Computed values

[PBEsol+DMFT] Zn₂Ti₄ON (Amm2), 1:1 superlattice: maximum PM-phase persistent d-shell moment = 0.370 Bohr magnetons, max. d-shell μ_inst = 1.706 Bohr magnetons, quasiparticle mass renormalization = 1.331
[HSE06] VNbAl₂O₈ (Pmma), 2:2 superlattice: mean interatomic distance between niobium and its 4 nearest neighbouring atoms = 1.836 Å
[MACE-MPA-0 (machine-learned potential)] In₂CaSr₂Sb₄ (C2/m): G_VRH = 11.35 GPa, Young's modulus (Voigt–Reuss–Hill average) = 29.75 GPa, max. Γ phonon freq. (computed cell) = 169.4 cm^-1, Poisson's ratio from the Hill-averaged bulk and shear moduli = 0.311, longitudinal sound speed in the polycrystalline material = 2.806 km s⁻¹, polycrystalline transverse sound velocity = 1.470 km s⁻¹
[r2SCAN+D4] SiS₂, 2D form, bilayer, 180° twist, S above subsurface S: interlayer binding energy Eb of the two sheets = 0.237 J/m2
[MS0] Co₃PtZr₂Ge₄ (P4̄m2) (remark: doubtful: it includes the strain energy of another functional's geometry): formation enthalpy = -0.64 eV/atom
[HSE06] Ag₂YbLiSbP (P3̄m1), 2:2 superlattice: formation enthalpy = -0.53 eV/atom
[r2SCAN] Ni₂MnTa (I4/mmm): magnetization M = 0.71 Bohr magnetons per atom
[optB88-vdW] IrRuLaAsSi (P4mm), 1:1 superlattice (remark: doubtful: it includes the strain energy of another functional's geometry): formation enthalpy = -0.75 eV/atom